First-principles data

In experiments on unstrained ZnAg2SiS4 (Pc), the optical gap is 3.28 eV. According to HSE06 hybrid DFT, wurtzite-kesterite ZnAg2SiS4 (under biaxial strain of +1.5% in the (010) plane) has a calculated minimum direct energy gap of 2.956 eV, an E_strain of 2.863 meV/atom and an average in-plane stress (tensile positive) of 1.429 GPa.

According to r2SCAN meta-GGA, TiScP (P4/nmm, tetragonal) has an average volume per atom of 16.6 Å3/atom.